DD-r²SCANH predicts that Ti₂S₄Br₃Cl in P1, #1 (with the lattice vectors of Hf₂S₄Br₃Cl) has a calculated direct gap Eg,dir of 2.424 eV.
HSE06+D3(BJ) gives Bi₃AlSe₆ in R3m, #160 an average volume per atom of 25 Å3/atom.